O vacancy–S complex near the amorphous Al2O3/bixbyite In2O3(001) interface, 0.1 Å from interface 1 on the amorphous Al2O3 side by TASK (remark: one site in one model; shallow levels aren't counted) -> ground-state defect charge q for εF at the valence-band maximum of In2O3 (bixbyite) 2 e, equilibrium charge state (EF at the CBM of bixbyite-type In2O3) 0.00 e